An O atom (bonded to 1 Ga and 3 Zn at 1.84 to 2.14 Å) in reduced-density amorphous InGaZnO4 (ρ = 5.53 g cm⁻³) (defect-free quenched configuration #4) was studied in HSE06 on r2SCAN geometries (remark: such values missed their lab check; a learned potential made the glass), where its C_Q (e²qQ/h) of ¹⁷O equals -4.25 MHz.